When CoCu2 (P-3m1) is calculated with MEAM (force field), the mean atomic volume is 11.7 Å^3/atom.